Calculated properties

the aqueous cleavage of the Si-O bond of Si(OSiH3)(CH3)2-OSiH3 (a cluster model of a low-k organosilicate) by H2PO4⁻ (3 further explicit waters, etchant at 1 mol/L, associative path) was studied in LC-ωPBE-D3(BJ)/SMD//B3LYP-D4 (remark: this method missed its lab check), where its maximum Gibbs energy rise from the reactants or any minimum to a later transition state at 25 °C equals 85.1 kJ/mol and its log10 of the per-bond transition state theory rate in s⁻¹ at 25 °C in 1 M etchant equals -2.1.
the aqueous cleavage of the Si-O bond of Si(OH)2F-OSi(OH)3 (a cluster model of SiO2) by HF2⁻ (6 further explicit waters, etchant at 1 mol/L, an alternative to the lowest path found, associative path) was studied in ωB97M-V/SMD//B3LYP-D4 (remark: this method missed its lab check), where its maximum Gibbs energy rise from the reactants or any minimum to a later transition state at 25 °C equals 35.4 kJ/mol.
Si–N bond cleavage in Si(CH<sub>3</sub>)<sub>3</sub>-NHSiH<sub>3</sub> (a cluster model of SiCN) by aqueous F⁻ in the presence of NH<sub>4</sub>⁺ (3 extra explicit H2O, [preassociated etchant] = 1 M, associative mechanism) was studied in ωB97M-V/C-PCM//B3LYP-D4 (remark: this method missed its lab check; ωB97M-V's Si-N barriers are far below those from measured etch rates), where its maximum Gibbs energy rise from the reactants or any minimum to a later transition state at 25 °C equals 85.1 kJ/mol and its log10(k<sub>Eyring</sub>/s⁻¹) per bond at 25 °C with 1 mol/L pre-associated etchant equals -2.1.
the OH⁻/N(CH<sub>3</sub>)<sub>4</sub>⁺ etching of the Ge-H bond of the GeH(SiH<sub>3</sub>)<sub>2</sub>-H cluster (model for SiGe) in water (3 additional explicit water molecules, 1 M preassociated etchant, direct pathway without an adduct, not the lowest pathway found) was studied in PBE0-D3(BJ)/SMD//B3LYP-D4 (remark: this method missed its lab check; ωB97M-V's barriers for Ge and SiGe are far above those from measured etch rates), where its maximum Gibbs energy rise from the reactants or any minimum to a later transition state at 25 °C equals 119.6 kJ/mol.
Within LC-ωPBE-D3(BJ)/SMD//B3LYP-D4, H<sub>2</sub>O<sub>2</sub>-mediated Zr–O bond scission in the ZrO<sub>2</sub> model cluster Zr(OH)<sub>3</sub>-OZr(OH)<sub>3</sub> in water without cleavage of the etchant's O–O bond (microsolvated by 3 additional H2O, etchant at 1 M, associative route (new group binds the metal first), not the lowest identified) (remark: this method missed its lab check; the metal has fewer neighbors than in many solids, so may react far more easily than its film; the metal may hold too few waters; ωB97M-V's barriers on metals are below measured ones; forms with a further bridge, which can be much lower, were left out) is found to have a maximum Gibbs energy rise from the reactants or any minimum to a later transition state at 25 °C of 58.2 kJ/mol.
aqueous-phase Si–N bond breaking by HF in silicon nitride modeled by the SiF<sub>3</sub>-N(SiH<sub>3</sub>)<sub>2</sub> cluster (4 additional explicit waters, etchant concentration 1 mol/L, associative mechanism, alternative to the lowest-energy path located) was studied in ωB97M-V/C-PCM//B3LYP-D4 (remark: this method missed its lab check; ωB97M-V's Si-N barriers are far below those from measured etch rates), where its maximum Gibbs energy rise from the reactants or any minimum to a later transition state at 25 °C equals 44.9 kJ/mol.
the reaction of water with Si(OH)<sub>3</sub>–CH<sub>2</sub>Si(OH)<sub>3</sub> (model compound for SiC or SiCO) that cleaves the Si–C linkage in aqueous solution (associative pathway in pure water, 3 extra explicit H2O) was studied in PBE0-D3(BJ)/SMD//B3LYP-D4 (remark: this method missed its lab check), where its maximum Gibbs energy rise from the reactants or any minimum to a later transition state at 25 °C equals 164.0 kJ/mol and its per-bond log10 TST rate (rate in s⁻¹) in water alone at T = 25 °C equals -15.9.
the splitting of Si(OH)<sub>3</sub>-Si(SiH<sub>3</sub>)(GeH<sub>3</sub>)<sub>2</sub> (a cluster standing in for SiGe) at its Si-Si bond by HF in water (with 3 extra explicit water molecules and 1 M etchant, via an associative route) was studied in ωB97M-V/SMD//B3LYP-D4 (remark: this method missed its lab check), where its maximum Gibbs energy rise from the reactants or any minimum to a later transition state at 25 °C equals 54.5 kJ/mol, its log10 of the per-bond transition state theory rate in s⁻¹ at 25 °C in 1 M etchant equals 3.3 and its base-10 logarithm of the second-order rate constant per bond in L/(mol·s) from the Eyring equation at 25 °C and infinite dilution equals 3.3.
Ti-O bond breaking by acid hydrolysis (H<sub>3</sub>O⁺, aqueous) in the Ti(OH)<sub>3</sub>-OTi(OH)<sub>3</sub> cluster model of TiO<sub>2</sub> (1 M etchant, +6 explicit H2O, hydrolytic cleavage) was studied in r2SCAN-D4/SMD//B3LYP-D4 (remark: this method missed its lab check; the metal has fewer neighbors than in many solids, so may react far more easily than its film; the metal may hold too few waters; ωB97M-V's barriers on metals are below measured ones; forms with a further bridge, which can be much lower, were left out), where its maximum Gibbs energy rise from the reactants or any minimum to a later transition state at 25 °C equals 59.2 kJ/mol and its log10 of the per-bond transition state theory rate in s⁻¹ at 25 °C in 1 M etchant equals 2.4.
aqueous-phase Si–N bond breaking by HF in silicon nitride modeled by the Si(OH)<sub>3</sub>-NHSiH<sub>3</sub> cluster (with 2 extra explicit water molecules and 1 M etchant, via an associative route) was studied in DLPNO-CCSD(T)/CBS//B3LYP-D4 plus ωB97M-V/SMD solvation (remark: this method missed its lab check; ωB97M-V's Si-N barriers are far below those from measured etch rates), where its maximum Gibbs energy rise from the reactants or any minimum to a later transition state at 25 °C equals 65.6 kJ/mol and its log10 of the per-bond transition state theory rate in s⁻¹ at 25 °C in 1 M etchant equals 1.3.
Within LC-ωPBE-D3(BJ)/SMD//B3LYP-D4, the aqueous cleavage of the Si-H bond of SiH2(OH)-H by F⁻ (3 further explicit waters, etchant at 1 mol/L, an alternative to the lowest path found, associative path) (remark: this method missed its lab check) is found to have a maximum Gibbs energy rise from the reactants or any minimum to a later transition state at 25 °C of 93.6 kJ/mol.
the wet-etch step in which aqueous F⁻ breaks the Si-H bond on silicon (modeled as the cluster Si(SiH<sub>3</sub>)<sub>3</sub>-H) (1 extra explicit H2O, etchant concentration 1 mol/L, stepwise via adduct) was studied in ωB97M-V/C-PCM//B3LYP-D4 (remark: this method missed its lab check; with so few waters the barrier may be far off), where its maximum Gibbs energy rise from the reactants or any minimum to a later transition state at 25 °C equals 91.3 kJ/mol and its log10 of the per-bond transition state theory rate in s⁻¹ at 25 °C in 1 M etchant equals -3.2.
Within ωB97M-V/C-PCM//B3LYP-D4, the reaction of the ZrO<sub>2</sub> model cluster Zr(OH)<sub>3</sub>-OZr(OH)<sub>3</sub> with HF<sub>2</sub>⁻ and NH<sub>4</sub>⁺ in water that breaks the Zr–O bond (3 additional H2O treated explicitly, pre-associated etchant at 1 mol dm⁻³, initial addition of the new group to the metal as an alternative to the lowest route found) (remark: this method missed its lab check; the metal has fewer neighbors than in many solids, so may react far more easily than its film; the metal may hold too few waters; ωB97M-V's barriers on metals are below measured ones; forms with a further bridge, which can be much lower, were left out) is found to have a maximum Gibbs energy rise from the reactants or any minimum to a later transition state at 25 °C of 63.1 kJ/mol.
SiO<sub>2</sub> etching in water (cluster Si(OSiH<sub>3</sub>)<sub>3</sub>-OSiH<sub>3</sub>, Si-O bond broken by 2 HF) (3 extra explicit H2O, [preassociated etchant] = 1 M, associative mechanism) was studied in LC-ωPBE-D3(BJ)/SMD//B3LYP-D4 (remark: this method missed its lab check), where its maximum Gibbs energy rise from the reactants or any minimum to a later transition state at 25 °C equals 71.2 kJ/mol and its log10(k<sub>Eyring</sub>/s⁻¹) per bond at 25 °C with 1 mol/L pre-associated etchant equals 0.3.
Within PBE0-D3(BJ)/SMD//B3LYP-D4, aqueous Si–Si hydrolysis of the silicon model cluster SiF<sub>3</sub>–SiH(SiH<sub>3</sub>)<sub>2</sub> (associative pathway in pure water, 3 extra explicit H2O) (remark: this method missed its lab check) is found to have a maximum Gibbs energy rise from the reactants or any minimum to a later transition state at 25 °C of 74.2 kJ/mol and a per-bond log10 TST rate (rate in s⁻¹) in water alone at T = 25 °C of -0.2.
the aqueous cleavage of the Si-O bond of Si(CH2CH2CF3)(CH3)2-OSiH3 (a cluster model of a silylated oxide or low-k film) by water (3 further explicit waters, in pure water, an alternative to the lowest path found, direct path with no adduct) was studied in ωB97M-V/SMD//B3LYP-D4 (remark: this method missed its lab check), where its maximum Gibbs energy rise from the reactants or any minimum to a later transition state at 25 °C equals 146.6 kJ/mol.